Simulation summary

We ran HSE06 on the P-C pair (P_{Si}–C_{N}) in beta-Si₃N₄ (charge +1, spin 1/2, on the N site with 3 Si at a mean 1.73 Å, about Cs symmetry, nucleus: N with 3 Si at 1.73 Å, 2.88 Å from the atom with the most spin, mean of 2 alike) and found that its ¹⁴N principal hyperfine coupling constant (smallest in magnitude) is 0.45 MHz, its intermediate-magnitude principal value of the ¹⁴N hyperfine tensor is 0.48 MHz, its ¹⁴N HFC tensor principal value of greatest magnitude is 2.87 MHz and its core spin-polarisation contribution to the ¹⁴N Fermi contact term is -0.61 MHz.
When the vacancy-Al pair (V_{Ga}–Al_{Ga}) in wurtzite GaN (space group P6₃mc, No. 186) (charge 0, spin 3/2, about Cs symmetry, nucleus: N with 3 Ga at 1.92 to 1.93 Å, with the most spin, mean of 2 alike) is calculated with HSE06, the ¹⁴N principal hyperfine coupling constant (smallest in magnitude) is 1.61 MHz, the intermediate-magnitude principal value of the ¹⁴N hyperfine tensor is 1.65 MHz, the ¹⁴N HFC tensor principal value of greatest magnitude is 34.4 MHz and the core spin-polarisation contribution to the ¹⁴N Fermi contact term is -11.2 MHz.
We ran HSE06 on O on N's site next to a vacancy of N in wurtzite AlN (space group P63mc) (charge -1, spin 1/2, about Cs symmetry, nucleus: N with 4 Al at 1.86 to 1.91 Å, 3.46 Å from the atom with the most spin, mean of 2 alike) and found that its ¹⁴N principal hyperfine coupling constant (smallest in magnitude) is 20.8 MHz, its intermediate-magnitude principal value of the ¹⁴N hyperfine tensor is 20.9 MHz, its ¹⁴N HFC tensor principal value of greatest magnitude is 28.1 MHz and its core spin-polarisation contribution to the ¹⁴N Fermi contact term is -1.97 MHz.